* orthorhombic ZrTiVSi$_3$ (space group Amm2), +2.25% shear strain between [001] and [010]: PBEsol density of states within about 0.2 eV of the Fermi level 0.475 states/eV per atom, energy relative to the unstrained cell 2.760 meV/atom, shear stress 2.598 GPa
* KBiRu2O6 (space group Imm2), -1.5% uniaxial strain along [001]: rSCAN density of states within about 0.2 eV of the Fermi level 0.283 states/eV per atom, spin polarisation near the Fermi level -98.78 %, largest spin moment on one atom 1.411 μB
* cubic ThC (space group Fm-3m), on the lattice of ThN: PBEsol density of states within about 0.2 eV of the Fermi level 0.606 states/eV per atom, mean Fermi velocity 5.514 10⁵ m/s, shear modulus (Hill average) 80.49 GPa, Young's modulus (Hill average) 211.4 GPa, elastic constant C11 319.6 GPa, elastic constant C12 123.6 GPa
* AlB2 (space group P6/mmm): revPBE density of states within about 0.2 eV of the Fermi level 0.126 states/eV per atom
* tetragonal SrNi$_2$Ge$_2$ (space group I4/mmm): PW91 density of states within about 0.2 eV of the Fermi level 0.630 states/eV per atom
* SiSe2 (space group P63/mmc): r2SCAN+D3(BJ) (remark: doubtful: it relaxed to a cell whose proportions differ from the given one's by over 8%) density of states within about 0.2 eV of the Fermi level 0.273 states/eV per atom, energy relative to the Ibam structure 532.8 meV/atom
* monoclinic PtNi$_3$Ge$_4$ (space group Pm), -0.5% biaxial strain in the (100) plane: PW91 density of states within about 0.2 eV of the Fermi level 0.350 states/eV per atom
* trigonal Ge$_2$Ga$_2$Se$_5$ (space group P-3m1): LDA density of states within about 0.2 eV of the Fermi level 0.228 states/eV per atom, elastic constant C11 80.22 GPa, elastic constant C12 66.48 GPa, elastic constant C13 26.17 GPa, elastic constant C33 53.91 GPa, elastic constant C44 3.81 GPa
* rhombohedral Si$_3$C$_2$ (space group R3m): GFN1-xTB (tight binding) density of states within about 0.2 eV of the Fermi level 0.128 states/eV per atom
* orthorhombic NbMo$_2$ (space group Fmmm): PBEsol density of states within about 0.2 eV of the Fermi level 0.526 states/eV per atom, mean Fermi velocity 8.007 10⁵ m/s
* CoCu (space group C2/m): PBE density of states within about 0.2 eV of the Fermi level 0.851 states/eV per atom, mean Fermi velocity 3.089 10⁵ m/s, spin polarisation near the Fermi level -60.92 %, largest spin moment on one atom 1.694 μB
* monoclinic OsIrS$_4$ (space group P2/m): LDA density of states within about 0.2 eV of the Fermi level 0.902 states/eV per atom